Simulation summary

interstitial Cu atom diffusing along the (10-13) twin boundary of WC-prototype TaN | DFT (PBEsol) (remark: not checked against measurements; a path might leave an antisite behind) | lowest-direction migration energy relative to bulk -2.85 eV | migration barrier in the easiest direction minus the bulk's, plus the segregation energy -8.17 eV